Simulation summary

At the MACE-MPA-0 (machine-learned potential) level, Ni₅TiBSi₂ (#38) shows a shear modulus (Hill average) of 60.06 GPa, a Young's modulus (Hill average) of 162.8 GPa, a highest zone-centre vibration of the computed cell of 520.1 cm⁻¹, a Poisson's ratio (Hill average) of 0.355, a longitudinal speed of sound in a polycrystal of 6.227 km/s and a transverse speed of sound in a polycrystal of 2.950 km/s. According to DFT-LDA, a bismuth-for-silicon substitution in CaF2-type NiSi₂ (6.25% Bi) has a density of states within about 0.4 eV of the Fermi level of 0.303 states/eV per atom. At the PET-OMat-S (machine-learned potential) level, ordered In₀.₄Al₀.₆P (100) (#44) (8.0 Å film) shows a surface energy of 0.74 J/m2. According to GGA-PBE, Cs₃BrI₂ (100) (#65) (15.7 Å film) (remark: doubtful: it includes the strain energy of another functional's geometry) has a surface energy of 0.09 J/m2.